## BiBaO₂Br (I4mm), uniaxially strained by -1% along [110]
GGA-PBEsol results
mean transverse strain: 0.252 %

## In₂NAs (R3m), uniaxially strained by -2% along [0001]
r²SCAN results
mean transverse strain: 0.612 %